bare Ru(0001), reaction Si(nBu)(OH)3 → C4H11O3Si* + H* (by O-H scission; Si(nBu)(OH)3 = butyltrihydroxysilane), 1.01 nm² cell; r2SCAN+rVV10; O-H distance at the transition state (a bond that the reaction breaks) 1.32 Å; lower bound on the transition state's imaginary frequency 1298 cm-1; zero-point correction to the transition-state energy (relative to the separated reactants) -0.25 eV
clean Si(111)-2×2 with adatoms, band of the wag of SiH2 bonded to two Si (one mode per cell) at the reacting site after the step Si2H6(g) → Si2H5* + H* (at an adatom and the nearest rest atom (bare Si and bare Si)), cell covering 1.5 square nanometres; r2SCAN+rVV10 (remark: the product may have lower forms); share of the named motion in the band 72 %
the reaction SiH3Cl* → SiH2Cl* + H* on Ni-terminated δ-Ni2Si(100) (axes b < a < c); RPBE//rev-vdW-DF2 (remark: it probably has a faster way to split); activation barrier from the adsorbed reactant 0.05 eV; energy of the transition state relative to the gas-phase reactant -1.02 eV
low-density a-InGaZnO4 model with ρ = 5.53 g·cm⁻³, O atom (bonded to 1 In, 1 Ga and 2 Zn; 3.83 Å from the defect) at an O vacancy holding one H (charge -1; as H on metal; the missing O was bonded to 3 In and 1 Zn; nearest metals In at 1.7 Å, Zn at 2.0 Å, In at 2.5 Å, In at 2.7 Å and In at 2.8 Å); HSE06 on r2SCAN geometries (remark: such values missed their lab check; a learned potential made the glass; it may ionize in a larger cell; metals trap two of the electrons, and in HSE06 such forms are almost never as stable as charge +1); quadrupole coupling C_Q of ¹⁷O 2.38 MHz
gaseous SiMeBr3, name: tribromo(methyl)silane; binary-encounter-Bethe (BEB) theory on Hartree-Fock orbitals with an ωB97M-V threshold (remark: not checked against measurements); total electron-impact ionization cross section at 100 eV 15.8 Å²; total electron-impact ionization cross section at 200 eV 12.0 Å²; total electron-impact ionization cross section at 500 eV 6.75 Å²; total electron-impact ionization cross section at 1000 eV 4.02 Å²
atomic Cl adsorbed on bare zinc-blende ZnS(110), θ = 0.82 nm⁻²; r2SCAN+rVV10 (remark: the gap nearly closes, so it's sensitive to the cell and method); net Bader charge on the adsorbate -0.54 e; vacuum level shift on adsorption 0.55 eV; magnitude of the adsorbate's Hirshfeld spin moment 0.18 μB
Si3Ge (P-4m2) with N on 12.5% of the Ge sites (1.5×10²¹ cm⁻³), ordered alloy, periodic array of neutral dopants, at the undoped r2SCAN lattice, site symmetry m, no spin-orbit coupling; TASK on r2SCAN geometries (remark: not checked against measurements; another form is close in energy, and other methods may prefer it); share of the conduction band edge on N 4.8 %; spin splitting of the conduction band edge (minority minus majority) -0.404 eV
V_Mo–Vac_Se defect complex in free-standing monolayer 2H-MoSe2; rev-vdW-DF2 (remark: such values missed their lab check); transition level above valence band (-1/-2) 2.21 eV; transition level below conduction band (-1/-2) -0.72 eV; transition level relative to the vacuum level (-1/-2) -3.32 eV